Simulation summary

At the DFT (LDA) level, CuS (copper(II) sulphide) (F4̄3m, #216) shows a bulk modulus K of 103 GPa.